We ran HSE06 on the Sn–vacancy complex (SnIn–VP) in InP (charge +1, spin 1/2, about Cs symmetry, nucleus: Sn with 3 P at 2.61 Å, part of the defect, 3.85 Å from the atom with the most spin) (remark: this charge is never the stable one; the isotropic part lacks core polarization) and found that its smallest-magnitude ¹¹⁹Sn A-tensor principal component is -5017 MHz, its ¹¹⁹Sn HFC tensor principal value (second largest in magnitude) is -5022 MHz and its principal ¹¹⁹Sn hyperfine coupling constant of largest magnitude is -5158 MHz.
We ran HSE06 on Sb on Sn's site next to Zn on Sn's site in rutile SnO2 [P42/mnm] (charge 0, spin 1/2, about Cs symmetry, nucleus: Sn with 6 O at 2.01 to 2.08 Å, 4.69 Å from the atom with the most spin) (remark: the isotropic part lacks core polarization) and found that its smallest-magnitude ¹¹⁹Sn A-tensor principal component is 15.3 MHz, its ¹¹⁹Sn HFC tensor principal value (second largest in magnitude) is 15.4 MHz and its principal ¹¹⁹Sn hyperfine coupling constant of largest magnitude is 16.4 MHz.
We ran HSE06 on the Hf–Sn complex (HfSi–SnSi) in alpha-quartz SiO2 (charge -1, spin 1/2, about C1 symmetry, nucleus: Sn with 4 O at 1.99 to 2.06 Å, part of the defect and with the most spin) (remark: a lower, rearranged state exists; the isotropic part lacks core polarization) and found that its smallest-magnitude ¹¹⁹Sn A-tensor principal component is -14008 MHz, its ¹¹⁹Sn HFC tensor principal value (second largest in magnitude) is -14055 MHz and its principal ¹¹⁹Sn hyperfine coupling constant of largest magnitude is -14702 MHz.